Calculated properties

monoclinic HfO2 (P21/c), Ba on Hf's site next to a vacancy of O, on the O site with 3 Hf neighbours at a mean 2.08 Å, net spin 0 μB at charge +2 and 1 μB at charge +1 by HISS (remark: one charge is never the lowest (negative U); one vibration describes it poorly; the carrier changes its orbital on the way; from an extrapolated curve; such barriers missed their lab check, and real ones can be far lower) -> classical capture barrier from the configuration-coordinate curves (electron capture at charge +2) 0.00 eV, Marcus capture barrier (electron capture at charge +2) 0.06 eV